Computed values

Compound & Space group & System & Theory & Remark & Surface energy σ [J/m^2] \\
\hline
Ag3Br2Cl2 & P-1 & (100) surface, 7.8 Å film & r2SCAN & - & 0.24 \\
Ta9Nb2 & C2/m & (100) surface, 7.7 Å film & PET-OMAD-S (machine-learned potential) & - & 2.72 \\
tetragonal Mg4YPt5 intermetallic & P4/mmm & (110) facet, 9.4 Å film & r2SCAN & - & 1.10 \\
monoclinic Mn2Sn3O8 (manganese tin oxide) & C2/m & (110) facet, 10.5 Å film & WC & doubtful: it includes the strain energy of another functional's geometry & 1.06 \\
YWN3 & Ama2 & (010) surface, 21.7 Å film & r²SCAN+SOC & doubtful: it includes the strain energy of another functional's geometry & 1.09 \\
tetragonal Ir5Rh4 intermetallic & I4/mmm & (100) facet, 8.1 Å film & PET-MAD-S 1.6 (machine-learned potential) & - & 2.60 \\
trigonal BaRhO6I & P312 & (11-20) facet, 7.9 Å film & mBEEF & doubtful: it includes the strain energy of another functional's geometry & 0.98 \\
ullmannite NiSbS & - & (001) facet, 8.8 Å film & LDA & doubtful: it includes the strain energy of another functional's geometry & 0.76 \\
cubic WMn2Ga intermetallic & Fm-3m & (110) facet, 4.1 Å film & r2SCAN & doubtful & 1.87 \\
cubic La2CrGa6 intermetallic & Fm-3m & (110) facet, 9.4 Å film & PBEsol & not the ground state & 1.37 \\
tetragonal Nb2Ru3Al intermetallic & P4/mmm & (110) facet, 8.8 Å film & MS0 & doubtful: it includes the strain energy of another functional's geometry & 2.30 \\
hexagonal KCuTe (potassium copper telluride) & P-6m2 & (11-20) facet, 19.7 Å film & PBEsol & - & 0.40 \\
CsPbTlCl6 & P312 & (11-20) surface, 7.2 Å film & PBEsol & - & 0.09 \\
orthorhombic BiFeO3 & - & (001) facet, 8.1 Å film & HSE06 & not the ground state; doubtful: it includes the strain energy of another functional's geometry & 0.81 \\
monoclinic VMo2 intermetallic & P21/m & (001) facet, 14.9 Å film & HSE06 & doubtful: it includes the strain energy of another functional's geometry & 3.09 \\
tetragonal RuRh2 intermetallic & I4/mmm & (001) facet, 5.7 Å film & HISS & doubtful: it includes the strain energy of another functional's geometry & 2.56 \\
monoclinic Zr4Zn2S (zirconium zinc sulfide) & C2/m & (100) facet, 4.4 Å film & HSE06 & doubtful: it includes the strain energy of another functional's geometry & 1.78 \\
tetragonal CoAu2Zn5 intermetallic & I4/mmm & (100) facet, 7.9 Å film & HSEsol & doubtful: it includes the strain energy of another functional's geometry & 1.31 \\
tetragonal BaZnTiSe4 (barium zinc titanium selenide) & P4/nbm & (100) facet, 8.1 Å film & r2SCAN & - & 0.22 \\
monoclinic Bi2O2Se & C2/c & (001) facet, 5.7 Å film & LDA & - & 0.61 \\
tetragonal VNi2Al3 intermetallic & P4/mmm & (110) facet, 5.9 Å film & r2SCAN & doubtful & 1.79 \\
LaIrIn4 & Pmma & (001) surface, 14.9 Å film & PET-OMAD-S (machine-learned potential) & - & 0.77 \\
monoclinic NbP2 (niobium phosphide) & C2/m & (110) facet, 12.0 Å film & PBEsol & - & 1.77 \\
wurtzite-derived BeSiN2 & - & (100) facet, 7.5 Å film & MACE-MPA-0 (machine-learned potential) & - & 2.44 \\